DFT results

- barium copper silicide BaCu2Si (space group R-3m, #166): HSE06 hybrid DFT bulk modulus K 58 GPa
- intermetallic Ti4PtPd (space group P4/mmm, #123): PET-OMat-S (machine-learned potential) bulk modulus K 141 GPa
- intermetallic Ti2VPd (space group P42/mmc, #131): GGA-PBEsol bulk modulus K 170 GPa
- silver copper indium sulfide AgCuIn2S4 (space group I-42m, #121): GGA-PBEsol bulk modulus K 70 GPa
- intermetallic Ca2LaNi (space group P4mm, #99): GGA-PBEsol bulk modulus K 31 GPa
- strontium calcium zinc nitride SrCaZnN2 (space group I4mm, #107): SevenNet-l3i5 (machine-learned potential) bulk modulus K 66 GPa
- intermetallic TaNbMo2 (space group C2/m, #12): SevenNet-0 (machine-learned potential) bulk modulus K 225 GPa
- ScNi2P2 (space group I4/mmm): GGA-PBEsol bulk modulus K 175 GPa